Calculated properties

gas-phase dissociative electron attachment e⁻ + SiMe2(OMe)2 → SiMe(OMe)2⁻ + CH3
functional: CCSD(T)//ωB97X-D3(BJ)
remark: not checked against measurements
reaction threshold energy from thermochemistry at 0 K: 2.91 eV

the gas-phase dissociative electron attachment e⁻ + RhI → Rh + I⁻
functional: ωB97M-V//ωB97X-D3(BJ)
remark: not checked against measurements; a ground state's spin is unsure; an atom's spin-orbit lowering may be too small
reaction threshold energy from thermochemistry at 0 K: -0.19 eV

gas-phase dissociative ionization e⁻ + Si(NEtMe)(OMe)2 → Si(NEtMe)(OMe)⁺ + OCH3 + 2 e⁻
functional: PBE0-D3(BJ)//ωB97X-D3(BJ)
remark: not checked against measurements
reaction threshold energy from thermochemistry at 0 K: 10.45 eV

gas-phase dissociative ionization e⁻ + SeMe(SiH3) → Se(SiH3) + CH3⁺ + 2 e⁻
functional: CCSD(T)//ωB97X-D3(BJ)
remark: not checked against measurements
reaction threshold energy from thermochemistry at 0 K: 12.44 eV